At the r2SCAN level, Zn<sub>3</sub>P<sub>2</sub>S<sub>8</sub> (I-4m2) shows a net magnetization of 0.00 μB per atom.

According to r2SCAN, Li<sub>2</sub>Ag<sub>5</sub>Cd (Pbam) has a net magnetization of 0.00 μB per atom.

At the r2SCAN+U level, beta-chromic phosphate shows a net magnetization of 0.00 μB per atom.

At the r2SCAN level, rocksalt titanium monocarbide (Fm-3m) shows a net magnetization of 0.00 μB per atom.

According to r2SCAN, wurtzite-stannite copper cadmium germanium sulfide has a net magnetization of 0.00 μB per atom.

At the r2SCAN level, monoclinic GeKS4Y (P2_1, monoclinic) shows a net magnetization of 0.00 μB per atom.

At the r2SCAN level, AlTaN2 (P63/mmc) shows a net magnetization of 0.00 μB per atom.

According to r2SCAN, Zr<sub>7</sub>OsPd<sub>16</sub>Ga<sub>8</sub> (Fm-3m) (remark: the magnetic order is undecided) has a net magnetization of 0.00 μB per atom.

According to r2SCAN, Ba<sub>3</sub>Cd<sub>2</sub>As<sub>4</sub> (C2/m) has a net magnetization of 0.00 μB per atom.

According to r2SCAN, Sr2MnHfO6 (I4/m) has a net magnetization of 0.00 μB per atom.

According to r2SCAN, Sr3GeO (Pnma) has a net magnetization of 0.00 μB per atom.

According to r2SCAN, GeVF<sub>5</sub> (C2/c) (remark: the magnetic order is undecided) has a net magnetization of 0.29 μB per atom.

According to r2SCAN, Ir<sub>2</sub>TaGa (P4/mmm) has a net magnetization of 0.00 μB per atom.

At the r2SCAN level, Ba<sub>5</sub>As<sub>3</sub> (P6<sub>3</sub>/mcm) (remark: the magnetic order is undecided) shows a net magnetization of 0.12 μB per atom.

At the r2SCAN level, La<sub>2</sub>Ir<sub>5</sub>B<sub>4</sub> (Fmmm) shows a net magnetization of 0.00 μB per atom.

At the r2SCAN level, Sr<sub>32</sub>V<sub>7</sub>WN<sub>32</sub> (P1) shows a net magnetization of 0.01 μB per atom.